Rh (Fm-3m), Sc on Rh's site at the coherent twin boundary on (111) / r²SCAN (remark: not checked against measurements) / E_seg at the site nearest the fault plane, negative for binding -0.064 eV / E_seg at the most stable site near the fault, negative for binding -0.132 eV
Nb(CH3)3Cl2 on Si-terminated NbSi2(10-12) / rev-vdW-DF2 / ΔZPE of adsorption 0.1 eV / q_ads (Bader) -1.12 e / adsorption-induced work function change at a coverage of one adsorbate per 1.53 nm² -0.12 eV / ω_max of the adsorbate (harmonic) 3030 cm^-1